Simulation summary

BiTeBr on phosphorene was studied in r2SCAN+rVV10 with HSE06 band edges (remark: unreliable, as it has next to no gap; this method failed a lab check: barrier for holes), where its hole barrier from the lower sheet into the upper equals 1.486 eV.